First-principles data

Within HSE06, a C-on-O substitution in B4 ZnO (charge -1, spin 1/2, about C1 symmetry, nucleus: Zn with 1 C at 1.95 Å and 3 O at 1.98 to 2.04 Å, 1.95 Å from the atom with the most spin) (remark: rough, as it's sensitive to the k-mesh; the isotropic part lacks core polarization) is found to have a principal ⁶⁷Zn hyperfine value (smallest in size) of 21.0 MHz, a principal ⁶⁷Zn hyperfine value (middle in size) of 22.3 MHz and a principal ⁶⁷Zn hyperfine value (largest in size) of 38.1 MHz. Cl on a lattice site in C (Fd$\bar{3}$m) was studied in r2SCAN with HSE06 band edges (remark: a charge may not be stable), where its lowest stable charge equals -2 e. Within HSE06, a Sb-on-Li substitution in LiNbO3-type LiTaO$_{3}$ (remark: this charge state isn't settled) is found to have a distance from the Sb atom to its nearest neighbour, O (charge +4) of 1.95 Å, a displacement of the Sb atom from the lattice site (charge +4) of 0.17 Å, a distance from the Sb atom to its nearest neighbour, O (charge +2) of 2.21 Å and a displacement of the Sb atom from the lattice site (charge +2) of 0.11 Å. gaseous Al(SH)⁻ (doublet, anion of: (sulfanyl)aluminium) was studied in ωB97X-D3(BJ) (remark: more diffuse functions might bind the anion more), where its Hirshfeld charge on the Al atom equals -0.57 e, its Hirshfeld charge on the sulfanyl ligand equals -0.43 e, its Hirshfeld spin population on the Al atom equals 0.90 and its Hirshfeld spin population on the sulfanyl ligand equals 0.10. H-adatom-decorated Mo_W in isolated 1L 2H-WS$_{2}$ was studied in HSE06 (remark: such values missed their lab check), where its transition level above valence band (0/-1) equals 2.07 eV, its transition level below conduction band (0/-1) equals 0.29 eV and its transition level relative to the vacuum level (0/-1) equals -4.04 eV. polar orthorhombic (Pca21) Hf$_{0.5}$Zr$_{0.5}$O$_{2}$ with Ti on 6.25% of the cation sites ((001) film at +2% biaxial strain, one quasi-random Hf15Zr15Ti2O64 cell, single domain, axis 1 the long one and 3 along the polarization as counted from fluorite) was studied in r2SCAN+rVV10 (remark: not checked against measurements), where its piezoelectric constant d33,f of a clamped film (along its normal) equals -6.42 pm/V. Within r²SCAN, an H atom (of a hydroxyl; nearest O at 0.993 and 1.71 Å; its O has Ga at 1.87 Å (which has 4 O), In at 2.19 Å (6 O), In at 2.60 Å (5 O)) at interstitial H (charge +1; as a hydroxyl; nearest metals Ga at 2.3 Å, Ga at 2.6 Å, In at 2.7 Å, Ga at 2.9 Å and Ga at 3.1 Å) in amorphous InGaZnO4 of low density (4.75 g/cm³) (remark: such values missed their lab check, which had only other elements; a learned potential made the glass; includes a lasting rearrangement of the glass) is found to have a quadrupole coupling C_Q of ²H of 0.212 MHz and a field-gradient asymmetry η of 0.09. Within r²SCAN, the V_Zr–F complex in N1 Zr1 (Fm$\bar{3}$m) (F next to 3 Zr and 4 N) (remark: rough, from a coarse k-mesh) is found to have a relaxation volume of 3.5 Å³. Within r²SCAN, an O atom (bonded to 3 Ga; 2.91 Å from the defect) at interstitial H (charge -1; as H on metal; nearest metals Ga at 1.6 Å, Ga at 2.1 Å, Ga at 2.8 Å, Ga at 2.8 Å and Ga at 3.5 Å) in am-Ga$_{2}$O$_{3}$ (remark: not checked against measurements; a learned potential made the glass; usually not the lowest form at this charge; without the cell's charged background, about 0.2 eV higher per unit of positive charge; with the core hole its sign may differ) is found to have an initial-state O 1s binding-energy shift (relative to its element's mean in the defect-free film) of -0.49 eV and an initial-state O 1s binding-energy shift (relative to the same atom without the defect) of -0.08 eV. the gas-phase reaction AlH2(EtCp) → AlH + cyclo[C(CH2CH3)CHCH2CHCH] was studied in r2SCAN+rVV10//PBE0-D3(BJ) (remark: the same calculation in ωB97M-V missed its lab check on main-group barriers; the saddle lies below the separated products; a bond opens before this saddle, over an unknown barrier), where its activation enthalpy at 298 K (one step) equals 190.7 kJ/mol. Within LDA, r-TiO$_{2}$ (rutile phase) ((100) film strained 50% of the way to the lattice of MoO2, space group Pnnm, the ideal rutile cell's axes) (remark: not checked against measurements; undoped rutile TiO2 comes out much too soft) is found to have an ionic polarization from formal charges of 0.0 μC/cm². Within PBEsol on r2SCAN geometries, the model's 39 N atoms bonded to six Ti in the electrode in a stack of TiN(001)/a-Ta$_{2}$O$_{5}$/TiN(001) stack with 5.2 extra O atoms per nm² (remark: atoms' shifts narrowly missed their lab check; one small model of the interface) is found to have a mean initial-state N 1s binding-energy shift (relative to the mean line inside the electrode) of -0.14 eV, a lowest initial-state N 1s binding-energy shift (relative to the mean line inside the electrode) of -0.42 eV and a highest initial-state N 1s binding-energy shift (relative to the mean line inside the electrode) of 0.09 eV. calcium- and tantalum-codoped wurtzite AlN, with 16.7% and 8.33% of cation sites occupied, respectively (stress-free, one quasi-random Al36Ca8Ta4N48 cell) was studied in PBEsol (remark: the same calculation in r2SCAN+rVV10 missed its lab check), where its electromechanical coupling kt² equals 11.2 %. Tricarbonyl(trimethylenemethane)ruthenium adsorbed on a full inhibitor layer of 3-hexyne (bound by hexyne → C6H9* + H*; 2.6 per nm²) on bare C54-phase TiSi$_{2}$(001) (1.57 nm² cell, gas at 10 Pa) was studied in transition-state theory on optB88-vdW//r2SCAN+rVV10 (remark: not checked against measurements; the slab has a lower form; with estimated vibrations), where its log10 of the equilibrium fractional coverage by the intact molecule, ignoring reactions (250 °C) equals -8.3. Within BEEF-vdW on rescaled rev-vdW-DF2 geometries, a single Mg-for-Ti substitution 1.3 Å under the Al-terminated (110) face of γ-phase TiAl (indices of the four-atom cell) (remark: the same calculation in rev-vdW-DF2 missed its lab check on pure metals) is found to have a substitution energy (Mg taken from solid Mg, Ti returned to solid Ti) of 0.70 eV and a segregation energy (from the like site 4.2 Å deep, negative if this site is favored) of -0.15 eV. Within HISS, an O vacancy near the interface of amorphous Al2O3 on amorphous InGaZnO4 (6.6 Å into the amorphous InGaZnO4 from interface 2, at a site bonded to 2 Ga + 1 In + 1 Zn) (remark: one site in one model; shallow levels aren't counted; includes a wider rearrangement of the stack; a lower structure may be missing) is found to have a stable charge with the Fermi level at the VBM of amorphous InGaZnO4 of 2 e and a stable charge with the Fermi level at the CBM of amorphous InGaZnO4 of 0.00 e. the aqueous cleavage of the Si-O bond of Si(C2H5)(OH)2-OSiH3 (a cluster model of a low-k film or a silane's monolayer) by OH⁻ (3 further explicit waters, etchant at 1 mol/L, associative path) was studied in PBE0-D3(BJ)/SMD//B3LYP-D4 (remark: this method missed its lab check), where its Gibbs energy of the reactant complex relative to the separated reactants (25 °C) equals -15.8 kJ/mol, its Gibbs energy of the first transition state relative to the separated reactants (Si-O forms, 25 °C) equals 57.5 kJ/mol, its Gibbs energy of the intermediate relative to the separated reactants (adduct, 25 °C) equals 41.3 kJ/mol, its Gibbs energy of the second transition state relative to the separated reactants (Si-O breaks, 25 °C) equals 46.3 kJ/mol and its Gibbs energy of the product complex relative to the separated reactants (25 °C) equals -11.7 kJ/mol. A H interstitial defect in rutile SnO$_{2}$ (P4$_{2}$/mnm) (charge +1, no free-carrier scattering, 1e20 defects/cm³, averaged over directions) was studied in HSE06 (partly with r2SCAN force constants) + T-matrix and Boltzmann transport (remark: the same calculation in r2SCAN missed its lab check on dopants that give free carriers; the defect's scattering is probably a little low), where its reduction of the lattice thermal conductivity at 300 K equals 11 % and its added thermal resistivity at 300 K equals 2.5 m K/kW. Within B2GP-PLYP-D3(BJ)//ωB97X-D3(BJ), the gas-phase dissociative electron attachment e⁻ + AlMe(NH2) → AlMe + NH2⁻ (remark: not checked against measurements) is found to have a thermochemical threshold energy at 0 K of 2.36 eV. Within transition-state theory on RPBE//r2SCAN+rVV10, the ligand transfer F* + HI → I* + HF, which hands I to a top Zr atom (originally bonded to 6 F) on β-ZrF4(100) (1.54 nm² cell) (remark: r2SCAN+rVV10 missed its lab check on barriers; a lower path may exist; the products lie above the transition state) is found to have a log10 of the rate of crossing the barrier in s⁻¹ (from the gas at 1 Torr, per free site, 150 °C) of -6.7, a log10 of the rate of crossing the barrier in s⁻¹ (from the gas at 1 Torr, per free site, 250 °C) of -5.0 and a log10 of the rate of crossing the barrier in s⁻¹ (from the gas at 1 Torr, per free site, 350 °C) of -3.9. the reaction Al(N(CH3)2)3* + TaBr5* → Al(N(CH3)2)3Br* + TaBr4* on Al-terminated Al3Ta(110) was studied in harmonic transition-state theory on rev-vdW-DF2 (remark: this method missed its lab check on barriers), where its log10 of the forward rate constant in s⁻¹ (200 °C, per site at unit coverages) equals 1.0, its log10 of the forward rate constant in s⁻¹ (300 °C, per site at unit coverages) equals 3.2, its log10 of the forward rate constant in s⁻¹ (400 °C, per site at unit coverages) equals 4.7 and its log10 of the backward rate constant in s⁻¹ (300 °C, per site at unit coverages) equals -2.4. the reaction ZnF(NH$_{2}$)(g) + e⁻ → ZnF(g) + NH$_{2}$⁻(g) was studied in PBE0-D3(BJ)//ωB97X-D3(BJ) (remark: not checked against measurements), where its thermochemical threshold energy at 0 K equals 2.85 eV. anatase-type TiO$_{2}$ doped with 1 Ti-site Dy and 1 O-site F per 8 formula units (lowest arrangement found, stress-free, space group Cm) was studied in r2SCAN+rVV10 (remark: not checked against measurements; the anatase cell is probably only metastable), where its shortest lattice constant equals 3.775 Å, its middle lattice constant equals 3.817 Å, its longest lattice constant equals 10.036 Å, its volume per formula unit equals 36.14 Å³ and its largest displacement from an ideal site equals 0.68 Å. Within ωB97M-V//ωB97X-D3(BJ), gaseous SnF2I (name: difluoroiodotin) is found to have a change in the cation's energy on relaxing from the neutral's geometry of -0.88 eV and a change in the anion's energy on relaxing from the neutral's geometry of -0.67 eV. Slip by 1/3[1-100] on (0001) in Os (P63/mmc) was studied in r²SCAN (remark: not checked against measurements), where its unstable stacking fault energy (relaxed only along the normal) equals 1365 mJ/m², its fraction of the slip at the energy's maximum (relaxed only along the normal) equals 0.55, its greatest restoring stress (relaxed only along the normal) equals 25.64 GPa and its fault energy after the whole slip (relaxed only along the normal) equals 825 mJ/m². An In atom (bonded to 5 O; 3.94 Å from the defect) at an O vacancy (charge 0; the missing O was bonded to 4 Ga; nearest metals Ga at 1.8 Å, Ga at 2.1 Å, Ga at 2.3 Å, Ga at 2.3 Å and Ga at 3.2 Å) in amorphous In-Ga-O with In:Ga = 1:2 was studied in LAK on r2SCAN geometries (remark: such values missed their lab check, which had only other elements; a learned potential made the glass), where its quadrupole coupling C_Q of ¹¹⁵In equals -287 MHz. the aqueous cleavage of the Si-Si bond of Si(SiH3)(OH)2-SiH3 (a cluster model of silicon) by water (helped by ethylenediamine) (3 further explicit waters, etchant at 1 mol/L, associative path) was studied in r2SCAN-D4/SMD//B3LYP-D4 (remark: this method missed its lab check; the change with temperature is unreliable), where its log10 of the Eyring rate per bond in s⁻¹ (80 °C, 1 mol/L of etchant) equals 4.9. A Ga atom (bonded to 4 O at 1.79 to 1.85 Å; 3.1 Å from the defect's centre; 2.1 Å into the amorphous InGa3Zn2O8 from the interface) at C on O's site with added H (charge +3; 0.7 Å into the amorphous InGa3Zn2O8 from the interface) in a stack of a-HfO$_{2}$/a-InGa$_{3}$Zn$_{2}$O$_{8}$ stack was studied in r2SCAN ΔSCF on HSE06 geometries (remark: atoms' shifts narrowly missed their lab check; one small model of the interface; includes a wider rearrangement of the stack; atoms move off their sites; a lower structure may be missing), where its core-level Ga 2p binding-energy shift (relative to the mean line inside the amorphous InGa3Zn2O8 without the defect) equals 0.22 eV. Interstitial Zn in wurtzite AlN (P63mc) (neutral) was studied in PBEsol, where its on-site force constant of Zn (softest direction) equals 9.2 eV/Å², its on-site force constant of Zn (intermediate direction) equals 11.2 eV/Å² and its on-site force constant of Zn (stiffest direction) equals 25.1 eV/Å². A Pt-on-Ta substitution in Si2 Ta1 (P6$_{2}$22) was studied in PBEsol on r2SCAN geometries (remark: not checked against measurements), where its solution energy (against bulk Pt and bulk Ta) equals 1.81 eV. Mg migration by the vacancy mechanism in NiAl (Pm-3m) (on Ni's site, paired with a vacancy of Ni) was studied in r²SCAN, where its Bader charge of Mg (in the lowest state) equals 1.56 e, its magnetic moment of Mg (in the lowest state) equals 0.0 μB, its relaxation volume (in the lowest state) equals 6.0 Å³, its shortest Mg-Al distance (in the lowest state) equals 2.60 Å and its shortest Mg-Ni distance (in the lowest state) equals 2.82 Å. Within r2SCAN + spin-orbit coupling + Boltzmann transport with a constant mean free path, TiPtSi (Pnma) (r2SCAN structure, axes b < a < c) (remark: the same calculation in r2SCAN missed its lab check) is found to have an apparent carrier density from the size of the mean Hall coefficient at 295 K of 0.131 ×10²² cm⁻³ and a Hall mobility at 295 K per nm of mean free path of 4.36 cm²/(V s).